DFT results

Task: estimate the rev-vdW-DF2//r2SCAN+rVV10 result for the reaction O-H* + MoCl5 → O-MoCl4* + HCl at a full inhibitor layer of (dimethylamino)trimethylsilane (bound by SiMe3(NMe2) + H* → SiC3H9* + C2H7N; 2.5 per nm²) on a-Si2N2O (NH2: 1.7 nm⁻², OH: 3.4 nm⁻², NH: 3.4 nm⁻²) (1.18 nm² cell) (remark: not checked against measurements; its edge-sharing tetrahedra may be unusually reactive; one patch of a glass that a learned potential made; the slab has a lower form).
Answer: transition-state energy (relative to the separated reactants) 2.04 eV, activation barrier (from the adsorbed state) 2.58 eV, shift of the transition-state energy by the inhibitor (inhibited less uninhibited surface, each at its best site) 2.76 eV, reaction energy (from the separated reactants to the adsorbed products) 1.56 eV and reaction energy (from the separated reactants to the separated products) 1.20 eV

Q: What does r²SCAN give for the 24 Zn atoms in InGaZnO4 in a low-density amorphous state at 5.53 g/cm³ (defect-free, quenched sample 4) (remark: such values missed their lab check; a learned potential made the glass)?
A: The mean size of the quadrupole coupling C_Q of ⁶⁷Zn (over all) is 23.3 MHz and the mean size of the quadrupole coupling C_Q of ⁶⁷Zn (over the 22 bonded to 4 O) is 23.8 MHz.

Task: estimate the r²SCAN result for an O atom (neighbours Zn at 1.99 Å (which has 3 O), Zn at 2.12 Å (5 O), Zn at 2.15 Å (4 O), Zn at 2.21 Å (4 O), In at 2.25 Å (6 O); 2.54 Å from the defect) at an O vacancy (charge +1; the missing O was bonded to 4 Zn; nearest metals Zn at 1.8 Å, Zn at 1.9 Å, Zn at 2.0 Å, Zn at 2.5 Å and Zn at 3.2 Å) in amorphous In-Zn oxide (In:Zn = 1:5) (remark: not checked against measurements; a learned potential made the glass; this form is never the stable one in HSE06).
Answer: isotropic ¹⁷O hyperfine coupling -23.7 MHz, principal ¹⁷O hyperfine value (smallest in size) -16.6 MHz, principal ¹⁷O hyperfine value (middle in size) -16.8 MHz and principal ¹⁷O hyperfine value (largest in size) -37.7 MHz

Task: estimate the r2SCAN-D4//ωB97X-D3(BJ) result for gaseous Ir(cod)⁻ (triplet, anion of: (1,5-cyclooctadiene)iridium).
Answer: electronic energy of the singlet relative to the triplet 0.30 eV

Task: estimate the ωB97X-D3(BJ) result for gaseous IrMe (name: methyliridium).
Answer: zero-point energy 0.954 eV, lowest harmonic wavenumber 593 cm-1 and highest harmonic wavenumber 3125 cm-1

Q: What does PBEsol + Landauer transport give for the fcc Rh(111) / 4 atomic planes of hcp Ru(0001) / fcc Rh(111) junction (listed from the bottom up, strained by up to 0.4%, close-packed rows parallel, the two leads twinned) (remark: the same calculation in r2SCAN missed its lab check on sharp joins of pure metals; an idealized interface)?
A: The specific resistance is 0.477 fΩ m², the mean electron reflection probability is 51.2 % and the Landauer conductance per area is 1.072 ×10¹⁵ S/m².

Task: estimate the GGA-PBEsol result for zincblende Al0.67Sc0.33N with 2.08% B cation substitution (stress-free, one quasi-random Al31Sc16BN48 cell) (remark: not checked against measurements).
Answer: lattice constant a 4.517 Å

Task: estimate the r2SCAN+rVV10//rev-vdW-DF2 result for the reaction Ta(N(CH3)2)2(NH)* → Ta(N(CH3)2)2N* + H* on N-terminated ε-TaN(10-11) (remark: the same calculation in rev-vdW-DF2 missed its lab check).
Answer: activation barrier from the adsorbed reactant 0.94 eV

Task: estimate the r²SCAN result for an O atom (bonded to 3 In; 2.89 Å from the defect) at an O vacancy holding one H (charge +1; as H on metal; the missing O was bonded to 3 In; nearest metals In at 2.2 Å, In at 2.2 Å, In at 2.3 Å, In at 3.8 Å and In at 3.8 Å) in amorphous In2O3 (a-In2O3) (remark: not checked against measurements; a learned potential made the glass; without the cell's charged background, about 0.2 eV higher per unit of positive charge; with the core hole its sign may differ).
Answer: initial-state O 1s binding-energy shift (relative to its element's mean in the defect-free film) -0.19 eV and initial-state O 1s binding-energy shift (relative to the same atom without the defect) 0.21 eV

Q: What does GGA-PBEsol give for wurtzite Al0.67Sc0.33N:Ge with 12.5% cation-site substitution and 4.17% of cation sites vacant for charge compensation (stress-free, one quasi-random Al24Sc16Ge6N48 cell) (remark: the same calculation in r2SCAN+rVV10 missed its lab check)?
A: The optical permittivity perpendicular to c is 5.59 and the optical permittivity along c is 5.86.

Q: What does transition-state theory on ωB97M-V//r2SCAN+rVV10 give for TiCl4 adsorbed on a full inhibitor layer of acetic acid (bound by AcOH + OH* → C2H3O2* + H2O; 3.4 per nm²) on amorphous SiO2 film surface with an areal OH density of 4.1/nm² (1.45 nm² cell) (remark: not checked against measurements; one patch of a glass that a learned potential made; the slab has a lower form; with estimated vibrations)?
A: The Arrhenius activation energy of molecular desorption (250 °C) is 0.86 eV, the log10 of the rate constant of molecular desorption in s⁻¹ (150 °C) is 7.4, the log10 of the rate constant of molecular desorption in s⁻¹ (250 °C) is 9.4 and the log10 of the rate constant of molecular desorption in s⁻¹ (350 °C) is 10.7.

Q: What does rev-vdW-DF2 give for the reaction Ni(iPr-dad)2* → Ni(CH3CH(CH3)NCHCHNC(CH3)CH3)(iPr-dad)* + H* on Ni/Si-terminated NiSi(111) precovered with 13.0 Si per nm² (1.54 nm² cell, iPr-dad: 1,4-diisopropyl-1,4-diazabutadiene) (remark: this method missed its lab check on clean surfaces' barriers; the search may have missed a lower arrangement of the layer; it binds differently on the clean surface; the clean surface's cell may differ in width)?
A: The energy of the transition state less that on the clean surface, both relative to the gas is 0.69 eV.

Q: What does RPBE//rev-vdW-DF2 give for CuO(Me-amd) adsorbed on Cu(111) (Me-amd: N,N'-dimethylacetamidinate) (remark: the same calculation in rev-vdW-DF2 missed its lab check)?
A: The formation energy (against Cu(s), CH4(g), NH3(g), H2O(g) and H2(g)) is 7.01 eV.

Q: What does rev-vdW-DF2 give for a 4-layer stack of H-MoTe2 in AbA BcB CaC AcA stacking (sites lettered from the bottom, anions in capitals) (remark: not checked against measurements)?
A: The valence band maximum relative to the vacuum above is -5.010 eV and the conduction band minimum relative to the vacuum above is -4.199 eV.

Task: estimate the r2SCAN+rVV10 result for (Zn, Ti)-codoped w-AlN with Zn on 16.7% and Ti on 16.7% of cation sites ((0001) film at +1% biaxial strain, one quasi-random Al32Zn8Ti8N48 cell).
Answer: effective coordination number of Al 3.9, mean bond length of Al 1.898 Å, effective coordination number of Zn 3.9, mean bond length of Zn 2.033 Å, effective coordination number of Ti 3.9 and mean bond length of Ti 1.927 Å

Q: What does ωB97M-V//ωB97X-D3(BJ) give for the gas-phase dissociative ionization e⁻ + P(vinyl)3 → P(vinyl)2⁺ + C2H3 + 2 e⁻ (remark: not checked against measurements)?
A: The thermochemical threshold energy at 0 K is 10.48 eV.